First-principles data

compound; space group; functional; V/N [Å^3/atom]
Mn1 Pt1 Rh1 Sc1; F4̄3m, no. 216; HISS; 16.0
Pb3 S4 Se2 Sn3; P1, no. 1; r2SCAN+rVV10; 27.1